Simulation summary

With r2SCAN+rVV10, we obtain for Ba<sub>2</sub>SeS (Pmmn, no. 59) a constant-volume specific heat (Cv, 298 K) of 0.251 J/(g K). With HSE06 with spin–orbit coupling, we obtain for p-type carriers in CsLaCdTe<sub>3</sub> (Cmcm, no. 63) a maximum PF/τ at room temperature of 5.6 ×10¹⁰ W/(m K² s), a maximum PF/τ at 600 K of 14 ×10¹⁰ W/(m K² s) and a maximum PF/τ at 900 K of 21 ×10¹⁰ W/(m K² s). With r2SCAN meta-GGA, we obtain for KNb<sub>3</sub>O<sub>8</sub> (potassium triniobate) (Cmcm, no. 63) (for T = 300 K) a cubic anharmonic force as a percentage of the harmonic force at classical thermal displacements of 14, a four-phonon share of heat-carrying phonon scattering in per cent of 10 and a 100 × κ<sub>C</sub>/(κ<sub>P</sub> + κ<sub>C</sub>) of 14. With r2SCAN meta-GGA, we obtain for IrPTe (P213) a longitudinal e<sub>max</sub> of 0.19 C/m2, a maximum longitudinal piezoelectric strain coefficient of 1.0 pC/N, a max. piezo charge constant d (shear mode) of 1.8 pC/N, an abs(d<sub>h</sub>) of 0.0 pC/N, a highest longitudinal piezoelectric coefficient g of 5.5 mV m/N and a max. coupling kt² of 0.1 %.